Calculated properties

DFT (LDA) predicts that YSc2Al3N6 (Cm, monoclinic) (remark: doubtful: it includes the strain energy of another functional's geometry) has an energy of formation of -1.95 eV/atom.
TPSS predicts that SnSbSe2 (P2_1/m, monoclinic) (remark: doubtful: it includes the strain energy of another functional's geometry) has an energy of formation of -0.29 eV/atom.
DFT (r2SCAN) predicts that Hf3WCo2Ge3 (Amm2, orthorhombic) has an energy of formation of -0.53 eV/atom.
DFT-PBEsol gives InB3P4 (P-4m2) an energy of formation of -0.12 eV/atom.
DFT (LDA) gives Ba2Ni2Al (Immm, orthorhombic) (remark: doubtful: it includes the strain energy of another functional's geometry) an energy of formation of -0.08 eV/atom.
DFT-PBEsol gives ordered Mg0.4Zn0.6O (Imm2, orthorhombic) an energy of formation of -1.97 eV/atom.
DFT-PBEsol gives Pt2Rh3Al5 (P4/mmm) an energy of formation of -1.02 eV/atom.
DFT-PBEsol predicts that Ca6Y2O (Fm-3m, cubic) has an energy of formation of -0.45 eV/atom.